Calculated properties

trigonal HfZr3Se8 [P-3m1] | LDA | alloy formation enthalpy from the P-3m1 parent compounds HfSe2 and ZrSe2: -0.052 meV/atom